DFT results

At the PBEsol ΔSCF on r2SCAN+rVV10 geometries level, a Cl atom (in Cl3W; bonded to W, and to Al of the surface; one of 3 alike) of the adsorbed product of the step WCl4* → WCl3* + Cl* (earlier: WCl5 dissociates at its bond to Cl) on adsorbate-free Al(111) (coverage 0.91 per nm²) (remark: its lab check passed, but had no case like this; the product may have lower forms) shows a Cl 2p3/2 BE (vs. EF, one-point calibration to experiment) of 199.03 eV. At the PBEsol ΔSCF on r2SCAN+rVV10 geometries level, a Cl atom (bonded to Al, and to Si of the surface) of intact adsorbed AlMe2Cl on pristine Si0.5Ge0.5(100) with buckled dimers in a p(2×2) arrangement (coverage 0.82 per nm²) (remark: its lab check passed, but had no case like this; one random arrangement of the alloy; at best metastable, as a reacted form is lower) shows a Cl 2p3/2 binding energy (referenced to the vacuum level of the adsorbate-free surface, calibrated to one measured line) of 204.38 eV. According to PBEsol ΔSCF on r2SCAN+rVV10 geometries, a Cl atom (bonded to Si of the surface) of reacted ZrCl4 (split into Cl3Zr (on Si) and Cl (on Si)) on clean silicon (111) surface with its 2×2 adatom–rest-atom reconstruction (coverage 0.65 per nm²) (remark: its lab check passed, but had no case like this; the real surface's full reconstruction is left out; other products may be lower) has a Cl 2p3/2 binding energy (referenced to the vacuum level of the adsorbate-free surface, calibrated to one measured line) of 203.87 eV. According to HSE06 ΔSCF, an added Cl atom (bonded to 1 Si at 2.06 Å; 0.5 Å into the amorphous SiO2 from the interface) at a Si dangling bond (backed by three Si) with added Cl (charge 0; 0.4 Å into the Si from the interface) in a stack of nitrided SiO2 layer on (001)-oriented Si (remark: atoms' shifts narrowly missed their lab check; one small model of the interface) has a Cl 2p3/2 BE (vs. Si VBM, calibrated to one measured peak) of 198.35 eV. At the HSE06 ΔSCF level, an added Cl atom (bonded to 2 Al at 2.19 to 2.43 Å with an angle of 116°; 2.1 Å into the amorphous Al2O3 from the interface) at an O vacancy with added Cl (charge +1; 2.1 Å into the amorphous Al2O3 from the interface) in a stack of amorphous Al2O3 on bixbyite In2O3(001) (remark: atoms' shifts narrowly missed their lab check; one small model of the interface; includes a wider rearrangement of the stack) shows a core-level Cl 2p3/2 binding energy (from the valence band maximum of bixbyite In2O3, calibrated to one measured line) of 196.51 eV. At the RPBE ΔSCF on r2SCAN+rVV10 geometries level, a Cl atom (bonded to 3 Co of the surface) of the adsorbed product of the step TaCl5 → TaCl4* + Cl* on adsorbate-free Co(0001) (coverage 1.19 per nm²) (remark: its lab check passed, but had no case like this; the product may have lower forms) shows a Cl 2p3/2 BE (vs. EF, one-point calibration to experiment) of 198.62 eV. At the PBEsol ΔSCF on r2SCAN+rVV10 geometries level, a Cl atom (bonded to 2 Hf of the surface) of reacted SiMeCl3 (split into CH3Cl2Si (on Hf and O) and Cl (on Hf)) on clean monoclinic HfO2(-111) slab (coverage 0.76 per nm²) (remark: its lab check passed, but had no case like this; other products may be lower) shows a Cl 2p3/2 binding energy (referenced to the vacuum level of the adsorbate-free surface, calibrated to one measured line) of 203.64 eV. At the RPBE ΔSCF on r2SCAN+rVV10 geometries level, a Cl atom (bonded to 3 Pd of the surface; one of 2 alike) of reacted Si2Cl6 (split into Cl3Si (on Pd), 2 × Cl (on Pd) and ClSi (on Pd)) on adsorbate-free Pd(111) (coverage 0.95 per nm²) (remark: its lab check passed, but had no case like this; other products may be lower) shows a Cl 2p3/2 BE (vs. EF, one-point calibration to experiment) of 197.97 eV. At the r2SCAN ΔSCF on r2SCAN+rVV10 geometries level, a Cl atom (in Cl3Ti; bonded to Ti, and to Ga of the surface; one of 2 alike) of the adsorbed product of the step TiCl4 → TiCl3* + Cl* on bare β-Ga2O3(010) (coverage 0.73 per nm²) (remark: its lab check passed, but had no case like this; the surface is metastable, as it has a lower form; the product may have lower forms) shows a Cl 2p3/2 binding energy (referenced to the vacuum level of the adsorbate-free surface, calibrated to one measured line) of 205.18 eV. According to PBEsol ΔSCF on r2SCAN+rVV10 geometries, a Cl atom (bonded to Ta of the surface; one of 2 alike) of reacted GeCl4 (split into Cl2Ge (on Ta) and 2 × Cl (on Ta)) on bare, distorted (100) surface of cubic TaN (coverage 0.65 per nm²) (remark: its lab check passed, but had no case like this; the thin slab distorts; the surface is metastable, as it has a lower form; the slab is probably too thin, so it may be 0.4 eV off; other products may be lower) has a Cl 2p3/2 BE (vs. EF, one-point calibration to experiment) of 198.36 eV. According to HSE06 ΔSCF on r2SCAN+rVV10 geometries, a Cl atom (bonded to Zr; one of 4 alike) of intact adsorbed ZrCl4 on amorphous Si3N4 terminated with 4.3 F and 4.3 NH per nm² (coverage 0.86 per nm²) (remark: its lab check passed, but had no case like this; one small patch, and a learned potential made the glass; the surface is metastable, as it has a lower form) has a Cl 2p3/2 binding energy (referenced to the vacuum level of the adsorbate-free surface, calibrated to one measured line) of 203.89 eV. According to HSE06 ΔSCF on r2SCAN+rVV10 geometries, a Cl atom (in Cl3Ta; bonded to Ta; accepting an H bond from O; one of 2 alike) of the adsorbed product of the step O-H* + O-TaCl4* → (O)2TaCl3* + HCl (earlier: TaCl5 binds at O-H and loses Cl as HCl) on hydroxylated α-Al2O3(0001), with 15.3 bridging OH per nm² (coverage 0.73 per nm²) (remark: its lab check passed, but had no case like this; the product may have lower forms) has a Cl 2p3/2 binding energy (referenced to the vacuum level of the adsorbate-free surface, calibrated to one measured line) of 202.61 eV.